Crystal; Symmetry; System; Theory; Remark; Result
hexagonal CoS(101̄0); -; film 5.7 angstroms in thickness; r²SCAN; -; density of states within about 0.2 eV of the Fermi level 0.960 states/eV per atom
CrRh₂; -; thin film exposing the (001) face, ≈11 Å thick, Cr → V substitution at the outermost Cr sites; r²SCAN; -; density of states within about 0.2 eV of the Fermi level 0.814 states/eV per atom
CrIr₄; -; thin film exposing the (110) face, ~8 Å thick ({210} of the parent cubic lattice); GGA-PBEsol; -; "density of states within about 0.2 eV of the Fermi level 1.336 states/eV per atom; spin polarisation near the Fermi level 13.59 %; largest spin moment on one atom 0.998 μB"
Hf₂TaC₂N(112̄0); P3m1, no. 156; film 9.6 angstroms in thickness; HSE12s; -; density of states within about 0.2 eV of the Fermi level 0.271 states/eV per atom
PdAu₂(112̄0); R3̄m, no. 166; film 4.3 angstroms in thickness; HSE; doubtful; density of states within about 0.2 eV of the Fermi level 0.424 states/eV per atom
Ti₂MoAl₃(100); Cmmm, no. 65; film 4.1 angstroms in thickness; GGA-PBEsol; -; density of states within about 0.2 eV of the Fermi level 1.065 states/eV per atom
MoRu₇; P6̄m2, no. 187; -; r²SCAN; -; density of states within about 0.2 eV of the Fermi level 0.848 states/eV per atom
Zr₄NbN₄(100); I4/m, no. 87; film 7.1 angstroms in thickness; r²SCAN; -; density of states within about 0.2 eV of the Fermi level 0.373 states/eV per atom
SrGaN; P4/nmm, no. 129; -; HSE; -; density of states within about 0.2 eV of the Fermi level 0.138 states/eV per atom
Ba₂NiP(112̄0); R3m, no. 160; film 8.2 angstroms in thickness; mBEEF; -; density of states within about 0.2 eV of the Fermi level 0.426 states/eV per atom
TiW₂NbO₈(010); Cmm2, no. 35; film 6.9 angstroms in thickness; HSE; -; density of states within about 0.2 eV of the Fermi level 0.262 states/eV per atom
VW₂Si₆(010); Immm, no. 71; film 15.6 angstroms in thickness; r²SCAN+rVV10; -; density of states within about 0.2 eV of the Fermi level 0.514 states/eV per atom